First-principles data

crystal	symmetry	system	theory	remark	result
W$_{5}$TiSi$_{4}$	P4/mmm, #123	-	r2SCAN meta-GGA	-	average DOS within approximately ±0.2 eV of the Fermi level 0.728 states/eV per atom
ZnPd$_{7}$	I4/mmm, #139	-	r²SCAN+SOC	-	atomic volume 15 Å3/atom
SbAsP$_{6}$	R3, #146	-	HSE06 hybrid DFT	-	calculated bandgap energy 1.4 eV
ScZrRuCo	P4mm	-	HSE06 hybrid DFT	-	elastic modulus C$_{13}$ 71.97 GPa; elastic modulus C$_{33}$ 300.7 GPa; elastic modulus C$_{44}$ 73.69 GPa; Hill-averaged Poisson ratio 0.278; longitudinal sound velocity v$_{l}$ (polycrystalline) 5.908 km/s; isotropic aggregate V$_{S}$ 3.278 km/s
Al$_{4}$BAs$_{3}$Sb$_{2}$	R3m, #160	at p = 2 GPa	GGA-PBEsol	-	atomic volume 23 Å3/atom
Sn3Ge8Si	P3m1	+6.75% shear strain between [11-20] and [0001]	GFN1-xTB (tight binding)	without LO-TO splitting	highest optical phonon frequency at Γ 318 cm-1
Sn$_{3}$AlSr	I4mm, #107	-	r2SCAN meta-GGA	-	average DOS within approximately ±0.2 eV of the Fermi level 0.343 states/eV per atom; intraband plasma frequency ω$_{p}$ (isotropic average) 6.010 eV; ρ$_{0λ}$ averaged over transport directions 15.87 10⁻¹⁶ Ω m²
ZnMg$_{3}$RbPAs$_{2}$	Pmm2, #25	-	r2SCAN meta-GGA	-	crystal density 3.441 g/cm³; nearest-neighbor distance averaged over all atoms 2.717 Å; lattice constant a 4.259 Å; lattice parameter b 4.408 Å; lattice constant c 10.40 Å; mean bond length between the Rb site and its 20 nearest neighbours 4.055 Å